Formula; Space group; Case; Theory; Lifetime of electrons at 2 eV by G0W0 [fs]; Inelastic mean free path of electrons at 2 eV by G0W0 [nm]; Lifetime of holes at 2 eV by G0W0 [fs]; Inelastic mean free path of holes at 2 eV by G0W0 [nm]; Inelastic mean free path of electrons at 5 eV by G0W0 [nm]
Sc3Zr5N; P3m1; start: r²SCAN; G₀W₀@r2SCAN; 4.2; 0.7; 1.8; 0.4; 0.2